With r2SCAN+U, we obtain for Rh2NiO4(103) surface (space group Imma) (on: cation) (remark: with the H2O split) a ΔE_ads(H2O) at a metal/metalloid cation site of -1.49 eV.
With r2SCAN+U, we obtain for Cr2NiO7(100) surface (space group P-1) (on: cation) a ΔE_ads(H2O) at a metal/metalloid cation site of -0.98 eV, a ΔE_ads(NH3) at a metal/metalloid cation site of -1.38 eV and an E_ads(H2O) − E_ads(NH3) on a metal or metalloid ion of 0.40 eV.